Compound; Symmetry; Method; Cell volume per atom [Å3/atom]
HfZrCN; P3m1; PET-MAD-S 1.6 (machine-learned potential); 12
ordered In0.5Ga0.5P; Pmn21; PBEsol; 23